rSCAN predicts that hcp Ni (P63/mmc) has a near-Fermi-level density of states (DOS, window half-width ≈ 0.2 eV) of 1.676 states/eV per atom, a degree of spin polarisation around E_F of -82.88 % and a maximum local spin moment of 0.835 Bohr magnetons. Measurements on Ni (fcc, Fm-3m) find an ordered moment of 0.6 μB (for Ni, 0 K, neutron diffraction). SCAN predicts that Se3 Te1 W1 Zr1 (P3m1) (at the lattice parameters of WMoSe₃Te) has a near-Fermi-level density of states (DOS, window half-width ≈ 0.2 eV) of 0.316 states/eV per atom. DFT (r2SCAN) gives Mg1 Tl3 (P6₃/mmc) (+1.5% [112̄0] uniaxial strain) (remark: doubtful) a near-Fermi-level density of states (DOS, window half-width ≈ 0.2 eV) of 0.426 states/eV per atom. DFT (PBEsol) predicts that K2AgCoF6 (Fm-3m) (remark: doubtful: the average over energy may be far from the value at the Fermi level itself, and can even change the other way) has a near-Fermi-level density of states (DOS, window half-width ≈ 0.2 eV) of 0.981 states/eV per atom. DFT (PBE) gives L11 PtPd a near-Fermi-level density of states (DOS, window half-width ≈ 0.2 eV) of 1.932 states/eV per atom and a mean Fermi speed of 3.325 10⁵ m/s. rev-vdW-DF2 gives ordered Ge₀.₂Si₀.₈C (R3m) a near-Fermi-level density of states (DOS, window half-width ≈ 0.2 eV) of 0.168 states/eV per atom. DFT (PBEsol) predicts that Ag3 Mn2 Ni3 (P4̄m2) (remark: doubtful) has a near-Fermi-level density of states (DOS, window half-width ≈ 0.2 eV) of 0.334 states/eV per atom and a degree of spin polarisation around E_F of 16.20 %. DFT (PBE) gives Mo1 S6 Te1 (P4/mmm) a near-Fermi-level density of states (DOS, window half-width ≈ 0.2 eV) of 0.646 states/eV per atom. DFT (PBE) predicts that ordered VSn₀.₅Si₀.₅H (Pmm2) (at the lattice parameters of V₂SnGeH₂) has a near-Fermi-level density of states (DOS, window half-width ≈ 0.2 eV) of 0.530 states/eV per atom. RPBE gives Cu1 Pt1 (P3m1) a near-Fermi-level density of states (DOS, window half-width ≈ 0.2 eV) of 0.536 states/eV per atom. PBE+D3(BJ) gives 1T-platinum diselenide (external pressure of 3 GPa) a near-Fermi-level density of states (DOS, window half-width ≈ 0.2 eV) of 0.239 states/eV per atom. DFT-LDA predicts that copper gallium sulfide (P4/mmm) (-1.6% [001] uniaxial strain) has a near-Fermi-level density of states (DOS, window half-width ≈ 0.2 eV) of 0.347 states/eV per atom, a mean Fermi speed of 7.345 10⁵ m/s, a ΔE vs. the undeformed cell of 2.586 meV/atom and a uniaxial normal stress (compression negative) of -3.591 GPa. DFT (PBEsol) predicts that Cd2 Cu2 N1 (P4/mmm) (external pressure of 6 GPa) has a near-Fermi-level density of states (DOS, window half-width ≈ 0.2 eV) of 0.352 states/eV per atom. DFT-LDA gives Ni3Ag3Al2 (Pmm2) (+2% biaxial strain in the (001) plane) a near-Fermi-level density of states (DOS, window half-width ≈ 0.2 eV) of 0.593 states/eV per atom, a ΔE vs. the undeformed cell of 6.562 meV/atom and an average in-plane normal stress (+ tensile, − compressive) of 3.870 GPa. revTPSS predicts that dimanganese antimonide (P4/nmm) (+2.25% shear, axes [001] and [110]) (remark: not the ground state) has a near-Fermi-level density of states (DOS, window half-width ≈ 0.2 eV) of 0.822 states/eV per atom, a degree of spin polarisation around E_F of -37.50 % and a maximum local spin moment of 3.075 Bohr magnetons. Experimentally, unstrained Mn2Sb (Cu2Sb type, P4/nmm) has an ordered moment of 2.1 μB (for Mn, Mn1 site, antiparallel to Mn2). DFT (r2SCAN) gives B2 C3 Th3 (P2/m) a near-Fermi-level density of states (DOS, window half-width ≈ 0.2 eV) of 0.312 states/eV per atom. DFT (PBEsol) gives Li4 Nb1 O4 (I4/m) (+1.5% [100] uniaxial strain) a near-Fermi-level density of states (DOS, window half-width ≈ 0.2 eV) of 0.031 states/eV per atom. DFT (r2SCAN) predicts that Nb1 Si4 Ti1 (F222) has a near-Fermi-level density of states (DOS, window half-width ≈ 0.2 eV) of 0.242 states/eV per atom. rSCAN gives a two-dimensional crystal of C1 Ge1 Pb1 Te1 (-1% in-plane biaxial strain) (remark: doubtful) a near-Fermi-level density of states (DOS, window half-width ≈ 0.2 eV) of 0.209 states/eV per atom. DFT (PBE) predicts that Sc2V2NiCu (P4/mmm) has a near-Fermi-level density of states (DOS, window half-width ≈ 0.2 eV) of 0.915 states/eV per atom. DFT (PBEsol) predicts that Co1 Ni1 Ru1 Si6 (P3m1) (+1% [11̄00] uniaxial strain) has a near-Fermi-level density of states (DOS, window half-width ≈ 0.2 eV) of 0.344 states/eV per atom, a ΔE vs. the undeformed cell of 0.592 meV/atom and a uniaxial normal stress (compression negative) of 1.425 GPa. vdW-DF-cx predicts that V1 Zr1 (Cmmm) (remark: not the ground state) has a near-Fermi-level density of states (DOS, window half-width ≈ 0.2 eV) of 1.762 states/eV per atom, a mean Fermi speed of 3.392 10⁵ m/s, a degree of spin polarisation around E_F of -3.93 % and a maximum local spin moment of 0.667 Bohr magnetons. PW91 gives zinc-blende Sn₀.₅Ge₀.₅ (+1% [111] uniaxial strain) a near-Fermi-level density of states (DOS, window half-width ≈ 0.2 eV) of 0.066 states/eV per atom. RPBE gives Ge1 Pd3 Pt3 Si2 (P6̄2m) a near-Fermi-level density of states (DOS, window half-width ≈ 0.2 eV) of 0.193 states/eV per atom.